Computed values

We ran LDA on TiMo [Cmmm, #65] and found that its unit cell dimension a is 3.105 angstrom, its lattice parameter b is 4.595 angstrom, its unit cell dimension c is 4.195 angstrom, its D$_{calc}$ is 7.981 g/cm^3, its mean nearest-neighbour (NN) spacing is 2.609 angstrom and its minimum distance between any two atoms is 2.609 angstrom.

We ran rev-vdW-DF2 on Sb substituting for W (site 2 of 2) in TaNbW2S8 [Pmm2] (1 in 4) and found that its average DOS within approximately ±0.4 eV of the Fermi level is 0.364 states/eV per atom.

We ran GGA-PBEsol on a neutral native O interstitial in rutile-type IrO$_2$ (24-atom supercell) and found that its average DOS within approximately ±0.4 eV of the Fermi level is 0.450 states/eV per atom.

When CuSn$_4$ [Ccce, #68] is calculated with PBE+D3(BJ), the mean atomic volume is 24.0 Å³/atom.

Measurements on undoped LiTaO3 (R3c) find a band gap of 4.8 eV. When substitutional W on the Ta site in LiNbO3-type LiTaO$_3$ (substituted fraction x = 1/8) is calculated with RPBE, the calculated maximum bandgap in the neighbourhood of the Fermi energy is 3.058 eV and the calculated electronic gap between occupied and empty levels is 0.000 eV.

When a neutral B vacancy in HfTiB4 [P6/mmm] (24-atom cell) is calculated with r²SCAN, the average DOS within approximately ±0.4 eV of the Fermi level is 0.235 states/eV per atom.

We ran GGA-PBE on the SrCd$_2$As$_2$(0001) surface [P$\bar{3}$m1, #164] (d$_{slab}$ = 14.7 Å) and found that its electron affinity (EA) is 4.07 eV.

We ran PBE+D3(BJ) on Cu$_2$AlBSe$_4$ [I$\bar{4}$, #82] and found that its hole effective mass (harmonic mean over directions) is 0.413 m_e.

When the Hg$_3$S$_2$Te(11$\bar{2}$0) surface [P3m1, #156] (d$_{slab}$ = 8.8 Å) is calculated with GGA-PBE, the E$_{surf}$ is 0.06 J/m^2.

We ran PBE+SOC on a (0001) surface slab of K (roughly 8 Å in thickness, outermost K sites occupied by Rb) and found that its electron work function is 2.26 eV.

When rammelsbergite (NiAs$_2$) is calculated with GGA-PBE, the average DOS within approximately ±0.2 eV of the Fermi level is 0.406 states/eV per atom.

We ran RPBE on a neutral Hg-on-Zn antisite in Hg3Zn3Se3Te2S [P31m] (36-atom cell, from the pure elements) (remark: doubtful: it includes the strain energy of another functional's geometry) and found that its formation energy E$_f$ is 0.89 eV.